Simulation summary

bixbyite indium oxide in Ia3̄, N-N pair (NO–NO), charge +2, spin 1, about C2 symmetry, nucleus: In with 4 O at 2.10 to 2.14 Å and 2 N at 2.25 Å, 2.25 Å from the atom with the most spin by DD-PBE0 on HSE06 geometries (remark: the isotropic part lacks core polarization) → isotropic ¹¹⁵In hyperfine coupling a -139 MHz, axial ¹¹⁵In hyperfine coupling b (A∥ = a + 2b) 10.5 MHz